First-principles data

ordered Rh2ZnSn0.5Si0.5 (P4/mmm, No. 123) by EV93 -> density of states N(E) averaged over approximately E_F ± 0.4 eV 0.323 states/eV per atom
Ba3Zn2Sn2 (C2/m, No. 12), mercury dopant on a zinc site (Hg_Zn), site fraction 1/8 by r2SCAN+SOC -> density of states N(E) averaged over approximately E_F ± 0.4 eV 0.549 states/eV per atom
TiIr (Cmcm, No. 63) by r²SCAN -> density of states N(E) averaged over approximately E_F ± 0.4 eV 0.713 states/eV per atom
AuCu3Zn4 (P4/mmm), neutral Au vacancy, 32-atom cell by HSE06 -> density of states N(E) averaged over approximately E_F ± 0.4 eV 0.210 states/eV per atom